DFT results

When ordered CaTe0.25Se0.75 in R-3m, #166 (using the Sr4TeSe3 cell parameters) is calculated with r2SCAN meta-GGA, the frequency of the lowest Γ-point optical mode (negative values denote imaginary frequencies) is 48.12 1/cm, the direction-averaged optical dielectric constant is 5.048, the long-wavelength index of refraction (isotropic average) is 2.247 and the birefringence (ne − no) is -0.006.

We ran r2SCAN meta-GGA on Al4BAs3Sb2 in R3m (at 1 GPa) and found that its frequency of the lowest Γ-point optical mode (negative values denote imaginary frequencies) is 42.61 1/cm.

When PdZn in C2/m, #12 is calculated with DFT (PBEsol), the frequency of the lowest Γ-point optical mode (negative values denote imaginary frequencies) is 73.12 1/cm.

When AgFPbSe in P4/nmm, #129 is calculated with N12, the frequency of the lowest Γ-point optical mode (negative values denote imaginary frequencies) is 38.90 1/cm, the direction-averaged optical dielectric constant is 9.988 and the long-wavelength index of refraction (isotropic average) is 3.160.

We ran DFT (PBEsol) on ordered Zn2SbI0.5Br0.5 in I-4, #82 and found that its frequency of the lowest Γ-point optical mode (negative values denote imaginary frequencies) is 32.71 1/cm.

We ran MACE-MPA-0 (machine-learned potential) on Ba2Cu in I4/mmm, #139 (using the Ba2Ag cell parameters) and found that its frequency of the lowest Γ-point optical mode (negative values denote imaginary frequencies) is 40.37 1/cm.

When MoPd8 in I4/mmm, #139 is calculated with r2SCAN meta-GGA, the frequency of the lowest Γ-point optical mode (negative values denote imaginary frequencies) is 110.1 1/cm.

We ran HSE06 hybrid DFT on Sr3PtO4 in I4/mmm (on the lattice of Ba3PtO4) and found that its frequency of the lowest Γ-point optical mode (negative values denote imaginary frequencies) is -128.9 1/cm.

We ran r²SCAN+D3(BJ) on Nb4ZrS9Te in P3m1 and found that its frequency of the lowest Γ-point optical mode (negative values denote imaginary frequencies) is 17.73 1/cm.

We ran PET-OMat-S (machine-learned potential) on Ba2HfS2Te2 in I4/mmm, #139 and found that its frequency of the lowest Γ-point optical mode (negative values denote imaginary frequencies) is 46.89 1/cm.

We ran CHGNet 0.3.0 (machine-learned potential) on Ni2PdPtV2 in Pmm2, #25 and found that its frequency of the lowest Γ-point optical mode (negative values denote imaginary frequencies) is 39.82 1/cm.

When ordered Cs1.5K0.5PtH2 in P-4m2, #115 (using the KRb3Pt2H4 cell parameters) is calculated with r2SCAN meta-GGA, the frequency of the lowest Γ-point optical mode (negative values denote imaginary frequencies) is 25.55 1/cm, the direction-averaged optical dielectric constant is 3.572, the long-wavelength index of refraction (isotropic average) is 1.890 and the birefringence (ne − no) is -0.012.

When HfS2Se4V2 in P3m1, #156 is calculated with r²SCAN+rVV10, the frequency of the lowest Γ-point optical mode (negative values denote imaginary frequencies) is -96.53 1/cm.

When ordered Sc0.5In0.25Al0.25N in C2/m, #12 (-2.4% strain along [100], no Poisson relaxation) is calculated with r2SCAN meta-GGA, the frequency of the lowest Γ-point optical mode (negative values denote imaginary frequencies) is 167.3 1/cm.

When AlC2Hf in P4/mmm, #123 (+2.4% strain along [001], no Poisson relaxation) is calculated with HSE06 hybrid DFT, the frequency of the lowest Γ-point optical mode (negative values denote imaginary frequencies) is 182.3 1/cm.

When R-phase bismuth ferrite (-1.5% strain along [0001], no Poisson relaxation) is calculated with r2SCAN meta-GGA, the frequency of the lowest Γ-point optical mode (negative values denote imaginary frequencies) is 84.21 1/cm.